{"formula": "(001)-oriented orthorhombic Nb6Mo5Rh surface", "sg": "Immm", "case": "20.3 Å film", "xc": "GGA-PBEsol", "surface energy σ [J/m2]": 3.04}